Computed values

r2SCAN meta-GGA predicts that a (111)-oriented Mn2P surface (Fm-3m) has a work function of 3.10 eV.